Computed values

formula & space group & case & method & result \\
\hline
Cu2CdSiSe4 & Pmn21 & - & HSE06 & maximum first-shell bond length around copper 2.471 angstrom \\
orthorhombic AgCu$_4$Li$_5$ & No. 65 & uniaxial strain ε = -1.5% along [100] & r2SCAN & maximum first-shell bond length around copper 2.649 angstrom; mean ε$_{trans}$ 0.407 % \\